Computed values

Formula & Symmetry & Case & Method & Remark & Result \\
\hline
α-cristobalite SiO$_2$(101) with 4.9 Q³ silanols/nm² & - & C atom (in C4H10AlO; bonded to H, O and 2 C) of the adsorbed product of the step O-H* + AlMe2(OiPr) → O-AlMe(OiPr)* + CH4, adsorbate coverage of 0.61 per nm² & r²SCAN ΔSCF on r²SCAN+rVV10 geometries & not checked against measurements; the product may have lower forms & core-level C 1s binding-energy shift (relative to C bonded to H, O and 2 C in gaseous AlMe2(OiPr)) -0.18 eV; initial-state part of the C 1s shift (relative to C bonded to H, O and 2 C in gaseous AlMe2(OiPr)) 0.41 eV; final-state (screening) part of the C 1s shift (relative to C bonded to H, O and 2 C in gaseous AlMe2(OiPr)) -0.59 eV \\
O-site N dopant in low-density a-InGaZnO$_4$ (4.75 g/cc) & - & charge 0, with N bonded to Ga at 1.88 Å, Zn at 1.94 Å, Zn at 1.98 Å, Zn at 2.00 Å & DFT (r2SCAN) & a learned potential made the glass & Bader charge of that N -1.31 e \\
a-In-Zn-O (cation ratio In:Zn = 1:3) & - & Zn atom (bonded to 4 O at 1.95 to 2.04 Å) (the lower in coupling of 2 such), pristine structure from quench run 1 & HSE06 on r²SCAN geometries & such values missed their lab check; a learned potential made the glass & quadrupole coupling C_Q of ⁶⁷Zn -17.3 MHz \\
hydrogenated amorphous silicon, with 10% H (modelled as H12Si108) & - & reaction Si-H + H2O → Si-OH + H2 of one molecule with one Si-H bond, at one 1.5 Å bond picked for a low product, with the attacked Si bonded to 1 H and 3 Si, and the leaving H to 1 Si, with the molecule beside it, before it reacts & r²SCAN+rVV10 & a learned potential made the glass & Bader charge of the attacked Si 0.74 e; Bader charge of the leaving H -0.62 e; Bader charge of the molecule's O -1.24 e; Bader charge of the transferred H 0.61 e \\
layered hexagonal (held flat) Al0.67Sc0.33N with Be on 8.33% of the cation sites and O on 8.33% of the anion sites & - & stress-free, one quasi-random Al28Sc16Be4N44O4 cell & r²SCAN+rVV10 & - & mean Bader charge of Al 2.51 e; mean Bader charge of Sc 1.89 e; mean Bader charge of Be 1.75 e; mean Bader charge of N -2.30 e; mean Bader charge of O -1.56 e \\
gas-phase reaction TiF4 + H2S → TiF3(SH) + HF & - & - & r²SCAN-D4//PBE0-D3(BJ) & not checked against measurements; the saddle lies below the separated products; the barrier from the reactants' complex may be much higher & activation enthalpy at 298 K (one step, from separated reactants) 64.2 kJ/mol \\
the transition state of the gas-phase ligand exchange WOCl4 + Zn(C2H5)2 → WO(C2H5)Cl3 + Zn(C2H5)Cl & - & singlet path & ωB97X-V & - & magnitude of the imaginary frequency 41 cm-1; Cl-Zn distance (additional bond between the two reactants) 2.51 Å; Cl-Zn Mayer bond order (additional bond between the two reactants) 0.30; total Hirshfeld charge on the first reactant's atoms -0.03 e \\
fluorinated (110) surface of rutile SnO$_2$ bearing 9.3 F atoms per nm² & - & reaction SnH2* + F* + SiH4(g) → SnH3* + SiH3F(g) at a top Sn atom (originally bonded to 5 O and 1 F), A = 1.29 nm² per surface cell & rev-vdW-DF2//r²SCAN+rVV10 & not checked against measurements; a state may be metastable; sensitive to the slab's thickness & reaction energy of the ligand's uptake 0.58 eV \\
gas-phase dissociative electron attachment e⁻ + MeCpH → C5H5 (SMILES [C]1=CC=CC1) + CH3⁻ & - & parent molecule: 1-methylcyclopentadiene & CCSD(T)//ωB97X-D3(BJ) & not checked against measurements & thermochemical threshold energy at 0 K 4.52 eV \\
β-Si$_3$N$_4$(0001) slab with coverages of 6.0 nm⁻² for Si-H and 6.0 nm⁻² for NH & - & HfCl4 adsorbed, slab cell with a surface area of 1.50 nm² & r²SCAN+rVV10 & - & shortest distance from the molecule's Cl to the surface's H 2.56 Å; net Bader charge of the adsorbed molecule -0.05 e \\
elementary step CH$_2$N* → HCN* + H* on the Si-terminated (210) surface of HfSi (cell with b < c < a) & - & - & rev-vdW-DF2 & - & C-H distance in the transition state (breaking bond) 1.55 Å; magnitude of the transition state's imaginary frequency (rigid slab) 612 cm-1; net Bader charge on the adsorbate in the transition state -1.22 e; zero-point correction to the forward barrier -0.18 eV \\
GaN & P63mc & basal 30° Shockley partial, Burgers vector 1/3⟨1-100⟩, line along ⟨11-20⟩, glide plane (0001), core structure: Ga core: glide set, with its core atoms paired along the line; N core: glide set, unreconstructed, dipole array with cores 15 Å apart & DFT (r2SCAN) & not checked against measurements & lowest change in an atom's Voronoi volume from the bulk (at the N core) -4.1 %; highest change in an atom's Voronoi volume from the bulk (at the N core) 15.4 % \\
clean c-TaN(100) with a distorted structure & - & surface Ta atom (bonded to 5 N, and to F of the adsorbate; 0.5 Å below the adsorbate-free surface's top heavy atom; one of 3 alike) beside reacted hexafluorobutadiene (split into C4F2 (on N and Ta) and 4 × F (on Ta)), adsorbate coverage of 0.65 per nm² & r²SCAN ΔSCF on r²SCAN+rVV10 geometries & its lab check passed, but had no case like this; the thin slab distorts; the surface is metastable, as it has a lower form; the slab is probably too thin, so it may be 0.4 eV off; other products may be lower & core-level Ta 4f7/2 binding-energy shift (relative to the substrate's own line) 0.24 eV; initial-state part of the Ta 4f7/2 shift (relative to the substrate's own line) 0.08 eV; final-state (screening) part of the Ta 4f7/2 shift (relative to the substrate's own line) 0.16 eV \\
pristine W(110) & - & reaction Hf(MeCp)2Me2 → C14H19Hf* + H* (by C-H scission; Hf(MeCp)2Me2 = dimethylbis(methylcyclopentadienyl)hafnium) at a full inhibitor layer of aniline (bound by aniline → C6H6N* + ½ H2; 2.0 per nm²), slab cell with a surface area of 1.48 nm² & optB88-vdW//r²SCAN+rVV10 & not checked against measurements; an unconfirmed saddle & transition-state energy (relative to the separated reactants) 0.00 eV; activation barrier (from the adsorbed state) 1.17 eV; shift of the transition-state energy by the inhibitor (inhibited less uninhibited surface, each at its best site) 1.66 eV \\
amorphous In-Ga-Zn-O (In:Ga:Zn = 10:1:1) & - & O atom (bonded to 3 In and 1 Ga; 3.21 Å from the defect) at interstitial H (charge -1; as H on metal; nearest metals In at 1.8 Å, In at 1.9 Å, Ga at 3.1 Å, Ga at 3.3 Å and In at 3.3 Å) & DFT (r2SCAN) & not checked against measurements; a learned potential made the glass; usually not the lowest form at this charge; includes a lasting rearrangement of the glass; without the cell's charged background, about 0.2 eV higher per unit of positive charge; with the core hole its sign may differ & initial-state O 1s binding-energy shift (relative to its element's mean in the defect-free film) 0.72 eV; initial-state O 1s binding-energy shift (relative to the same atom without the defect) 0.05 eV \\
CaSi & Cmcm & Ca-Si divacancy & RPBE + transition-state theory with r²SCAN vibrations & the same calculation in r2SCAN missed its lab check on diffusion in compounds; a lower path may exist; uses lower magnetic states in which it wasn't relaxed & log10 of the defect's own diffusion coefficient in cm²/s at 300 °C (along a) -18.5 \\
amorphous Al$_2$O$_3$ surface with an OH density of 7.2 nm⁻² & - & reaction [C2F3O2]* + Mo(CO)6 → [C2F3O2]Mo(CO)5* + CO at a full inhibitor layer of CF3COOH (bound by CF3COOH + OH* → C2O2F3* + H2O; 3.6 per nm²), slab cell with a surface area of 1.11 nm² & HSE06-D3(BJ)//r²SCAN+rVV10 & not checked against measurements; one patch of a glass that a learned potential made; the slab has a lower form & reaction energy (from the separated reactants to the adsorbed products) 0.71 eV \\
the aqueous cleavage of the Si-N bond of Si(NH2)2F-NHSiH3 (a cluster model of silicon nitride) by H2PO4⁻ & - & 3 further explicit waters, etchant at 1 mol/L, associative path & ωB97M-V/SMD//B3LYP-D4 & this method missed its lab check; a structure keeps a stray imaginary mode & Gibbs energy of the product complex relative to the separated reactants (25 °C) -53.7 kJ/mol \\
amorphous-Al$_2$O$_3$/β-Ga$_2$O$_3$($\bar{2}$01) stack & - & O vacancy with added F (charge +1; 1.1 Å into the β-Ga2O3 from the interface; nearest its centre are F at 0.0 Å, Ga at 1.9 Å and Ga at 1.9 Å) in a stack & PBEsol on HSE06 geometries & atoms' shifts narrowly missed their lab check; one small model of the interface; the glass has partly ordered & initial-state Ga 2p binding-energy shift caused by the defect (mean over 2 atoms 1.9 Å from the defect's centre) 0.92 eV; initial-state Ga 2p binding-energy shift caused by the defect (one atom 2.2 Å from the defect's centre) 0.69 eV; initial-state O 1s binding-energy shift caused by the defect (one atom 2.8 Å from the defect's centre, the lower in value of 2 sorts there) 0.34 eV; initial-state O 1s binding-energy shift caused by the defect (mean over 3 atoms 2.8 Å from the defect's centre, the higher in value of 2 sorts there) 0.48 eV; initial-state O 1s binding-energy shift caused by the defect (one atom 2.9 Å from the defect's centre, the lower in value of 2 sorts there) 0.32 eV; initial-state O 1s binding-energy shift caused by the defect (mean over 3 atoms 2.9 Å from the defect's centre, the higher in value of 2 sorts there) 0.51 eV \\
Ni–Tc pair (neutral atoms, isolated) & - & lowest electronic state found, relative to the separated-atom limit & scalar-relativistic ωB97M-V & not checked against measurements & interaction energy (0.3 Å apart) 7744.3 eV; interaction energy (0.35 Å apart) 5199.7 eV; interaction energy (0.4 Å apart) 3607.9 eV; interaction energy (0.45 Å apart) 2569.3 eV; interaction energy (0.5 Å apart) 1883.7 eV; interaction energy (0.6 Å apart) 1016.9 eV \\
breakup of a free Te(SH) molecule into atomic tellurium and SH⁻ on electron capture & - & - & ωB97M-V//ωB97X-D3(BJ) & not checked against measurements & thermochemical threshold energy at 0 K 0.00 eV \\
hydroxylated m-HfO$_2$($\bar{1}$11) slab with 2.3 singly coordinated and 2.3 bridge-bonded OH groups per nm² of surface & - & F atom (bonded to C; F-C 1.31 Å) of intact adsorbed hexafluorobutadiene, adsorbate coverage of 0.76 per nm² & HSE06 ΔSCF on r²SCAN+rVV10 geometries & not checked against measurements; a bond of the surface opens & core-level F 1s binding-energy shift (relative to F bonded to C in gaseous C4F6, 1.31 Å from its heavy neighbour) -1.49 eV \\
amorphous InGaZnO$_4$ with an amorphous Al$_2$O$_3$ overlayer & - & Al atom (bonded to 3 O at 1.75 to 1.79 Å and 1 N at 1.85 Å; bonded to the added N; 3.7 Å into the amorphous Al2O3 from the interface) at an O vacancy with added N (charge -1; 2.6 Å into the amorphous Al2O3 from the interface) in a stack & PBEsol ΔSCF on HSE06 geometries & atoms' shifts narrowly missed their lab check; one small model of the interface; includes a wider rearrangement of the stack; the frozen core made Al's shifts 12% off in test molecules & core-level Al 2p binding-energy shift (relative to the same atom without the defect) -0.29 eV; initial-state part of the Al 2p shift (relative to the same atom without the defect) -0.15 eV; final-state (screening) part of the Al 2p shift (relative to the same atom without the defect) -0.14 eV \\
SiH3Cl adsorbed on Si-terminated CoSi2(111) & - & - & RPBE//rev-vdW-DF2 & the same calculation in rev-vdW-DF2 missed its lab check & adsorption energy (negative if bound) 0.14 eV; formation energy (against SiH4(g), HCl(g) and H2(g)) -0.54 eV \\